We ran DFT (r2SCAN) on Eu1 Ge2 Ir1 [Cmcm, No. 63] and found that its incompressibility is 100 GPa.